Calculated properties

| crystal | symmetry | case | theory | density of states N(E) averaged over approximately EF ± 0.2 eV [states/eV per atom] |
|---|---|---|---|---|
| AuSn2 intermetallic | I4/mmm | - | DFT-LDA | 0.337 |
| Cu2HfP2 (copper hafnium phosphide) | P-3m1 | (0001) face, 18.3 Å thick | WC | 0.151 |
| HfSTe | P3m1 | sheet, 4 layers | DFT-LDA | 0.242 |
| InAlNSb | P3m1 | - | DFT (PBEsol) | 0.236 |